Computed values

Crystal & System & Method & Remark & Trap energy ET − Ev in InP band-edge reference, vertical transition 0 → -1 [eV] & Franck-Condon shift in the final state of the 0 → -1 charge transition [eV] & Trap energy ET − Ev in InP band-edge reference, vertical transition -1 → 0 [eV] & Franck-Condon shift in the final state of the -1 → 0 charge transition [eV] & ΔQ = (Σ mi ΔR_i²)^½ between charge states 0 and -1 [amu^½ Å] \\
\hline
interstitial hydrogen near the interface of an Al2O3 layer on In-terminated InP(001) & 9.1 Å into the InP from interface 1, the upper cation-terminated (001) face of InP against Al2O3, bonded to 1 P at charge +1, bonded to 1 In at charge -1 & DFT-HSE06 & one site in one model; a metastable level; its depth differs with its charge; this method missed its lab check; includes rebonding & 1.88 & 0.89 & 0.04 & 0.94 & 8.4 \\